First-principles data

The reaction O-H* + MoO2Cl2 → O-MoO2Cl* + HCl at a full inhibitor layer of pyrrole (bound by pyrrole + OH* → C4H4N* + H2O; 2.7 per nm²), less one molecule per cell, on amorphous Al2O3 with 7.2 OH per nm² (1.11 nm² cell, gas at 10 Pa) was studied in transition-state theory on HSE06-D3(BJ)//r2SCAN+rVV10 (remark: not checked against measurements; no saddle was found; one patch of a glass that a learned potential made; the products lie above the transition state; the slab has a lower form; with estimated vibrations), where its log10 of the reaction probability per collision (400 °C) equals -0.2.
Within transition-state theory on rev-vdW-DF2//r2SCAN+rVV10, the reaction [C2H5O]* + Ru(PhEt)(Et-chd) → [C2H5O]Ru(PhEt)* + Et-chd (Ru(PhEt)(Et-chd) = (1-ethyl-1,4-cyclohexadiene)(ethylbenzene)ruthenium) at a full inhibitor layer of ethanol (bound by EtOH → C2H5O* + ½ H2; 6.7 per nm²), less one molecule per cell, on bare TiN(100) (1.78 nm² cell, gas at 10 Pa) (remark: not checked against measurements; from a constrained structure, not a true saddle; with estimated vibrations) is found to have a log10 of the reaction probability per collision (250 °C) of -40.8.
The reaction MeSO3H → O3SMe* + H* (by O-H scission; MeSO3H = methanesulfonic acid) on clean W(110) surface (in-plane cell area 1.13 nm², pressure of the gas 10 Pa) was studied in transition-state theory on rev-vdW-DF2//r2SCAN+rVV10 (remark: this method missed its lab check on sticking probabilities; a lower, reacted state exists; an upper limit; no saddle was found), where its log10 of the reaction probability per collision (250 °C) equals 0.0.
Within transition-state theory on r2SCAN+rVV10, the reaction MoO2Br2 → MoO2Br* + Br* at a full inhibitor layer of (dimethylamino)trimethylsilane (bound by SiMe3(NMe2) → SiC5H14N* + ½ H2; 2.0 per nm²), less one molecule per cell, on clean Mo(110) surface (in-plane cell area 1.54 nm², pressure of the gas 10 Pa) (remark: not checked against measurements; an upper limit; with estimated vibrations) is found to have a log10 of the reaction probability per collision (400 °C) of 0.0.
Within transition-state theory on optB88-vdW//r2SCAN+rVV10, the reaction OH* + Hhfac → hfac* + H2O (Hhfac = hexafluoroacetylacetone (enol)) on a-HfO2 (6.7 OH/nm²) (in-plane cell area 1.19 nm², pressure of the gas 10 Pa) (remark: r2SCAN+rVV10 missed its lab check on sticking probabilities; one patch of a glass that a learned potential made; with estimated vibrations) is found to have a log10 of the reaction probability per collision (250 °C) of -0.1.